First-principles data

Calculations on a sheet of Sb2Te3 (+6% biaxial strain in its plane) with DFT-PBEsol yield an electron affinity of 5.16 eV.

Calculations on a free-standing 2D crystal of InSbSTe₂ with DFT (LDA) (remark: doubtful) yield an electron affinity of 5.62 eV.

With PBE+D3, we obtain for a sheet of BiInSb2Te6 (-1.2% biaxial strain in its plane) (remark: doubtful) an electron affinity of 4.51 eV.

With DFT-PBEsol, we obtain for a free-standing 2D crystal of InTe (indium monotelluride) an electron affinity of 3.87 eV.

Calculations on a free-standing 2D crystal of WTe₂ (tungsten telluride) with HSE06@PBE (remark: doubtful: the step to a band edge, which was taken from another method's bands, may not hold here) yield an electron affinity of 3.09 eV.

Calculations on a free-standing 2D crystal of Sb₂SSeI₂ with PBE+D3 yield an electron affinity of 4.35 eV.

Calculations on a free-standing 2D crystal of BiScSeTe₂ (uniaxial ε = +2.4% along the shortest lattice translation) with DFT-PBEsol yield an electron affinity of 4.77 eV.